Task: estimate the transition-state theory on optB88-vdW//r²SCAN+rVV10 (no better than guessing on published processes) result for the initial uptake of bis(diethylamino)silane after the inhibitor aniline (100 Pa; a full layer wherever it stays) on clean ruthenium (0001) versus OH-terminated amorphous SiO2 (4.1 OH/nm²) (precursor pressure of 10 Pa) (remark: r2SCAN+rVV10 missed its lab check on sticking probabilities; first steps on ideal surfaces, not a film's selectivity; one patch of a glass that a learned potential made; the reference surface relaxed to a lower form; the slab has a lower form; this approach missed its lab check on selectivity; uptake on Ru(0001) may be too high).
Answer: decadic logarithm of the uptake rate ratio r(Ru(0001))/r(SiO2) at 150 °C 0.0, decadic logarithm of the uptake rate ratio r(Ru(0001))/r(SiO2) at 250 °C 0.0 and decadic logarithm of the uptake rate ratio r(Ru(0001))/r(SiO2) at 350 °C 0.3